## Li₂Tl₂SeS₃ [C2]
DFT-r2SCAN results
distance to the next valence band: 0.04 eV

## Zn3TeO6 [P21/c]
DFT-r2SCAN results
distance to the next valence band: 0.08 eV

## intermetallic Zr₂NiRuBi₂ [I-42d]
DFT-r2SCAN results
distance to the next valence band: 0.10 eV

## strontium bismuth oxide (Sr₄Bi₂O₉) [P2₁/c]
DFT-r2SCAN results
distance to the next valence band: 0.00 eV

## BaSr₂GaO₄F [I4/mcm]
DFT-r2SCAN results
distance to the next valence band: 0.00 eV

## wurtzite-stannite Cu₂MgSiS₄
DFT-r2SCAN results
distance to the next valence band: 0.10 eV

## C₂₄H₃₄N₂O₂Si₂ [P-1]
r2SCAN+rVV10 results
distance to the next valence band: 0.10 eV

## sodium protactinium oxide (Na₇PaO₆) [R3]
DFT-r2SCAN results
distance to the next valence band: 0.00 eV

## Fr2Al2Sb2O7 [P-3m1]
DFT-r2SCAN results
distance to the next valence band: 0.00 eV

## AgSb(SO₄)₂ [R-3]
DFT-r2SCAN results
distance to the next valence band: 0.42 eV

## Hf₂ON₂ [C2]
DFT-r2SCAN results
distance to the next valence band: 0.03 eV

## C₁₂H₁₆N₂O [P-1]
r2SCAN+rVV10 results
distance to the next valence band: 0.09 eV

## orthorhombic iron diselenide
DFT-r2SCAN results
distance to the next valence band: 0.21 eV

## C₂HAg₂ClN₂S₂ [P2₁/c]
r2SCAN+rVV10 results
distance to the next valence band: 0.00 eV

## rubidium copper gold sulfide (Rb₂CuAuS₂) [C2/m]
r2SCAN+rVV10 results
distance to the next valence band: 0.33 eV

## potassium zinc molybdenum oxide (K₂Zn₂Mo₃O₁₂) [P2₁/c]
DFT-r2SCAN results
distance to the next valence band: 0.00 eV